Simulation summary

* alpha-MoSi2 (I4/mmm), (101) top surface, current along [010], single crystal with fully diffuse surfaces: r2SCAN + a Boltzmann size-effect model (remark: not checked against measurements; its bulk resistivity comes from a calculation that missed its lab check) film resistivity ρ at t = 5 nm, T = 295 K 73.9 μΩ cm, film resistivity ρ at t = 10 nm, T = 295 K 48.9 μΩ cm, film resistivity ρ at t = 20 nm, T = 295 K 34.5 μΩ cm
* orthorhombic Pd$_{2}$B (Pnnm), no grain boundaries, completely diffuse surface scattering, orientation average: RPBE + a Boltzmann size-effect model (remark: not checked against measurements; its bulk resistivity comes from a calculation that missed its lab check) film resistivity ρ at t = 5 nm, T = 295 K 28.7 μΩ cm, film resistivity ρ at t = 10 nm, T = 295 K 21.5 μΩ cm, film resistivity ρ at t = 20 nm, T = 295 K 17.7 μΩ cm, film resistivity ρ at t = 50 nm, T = 295 K 15.4 μΩ cm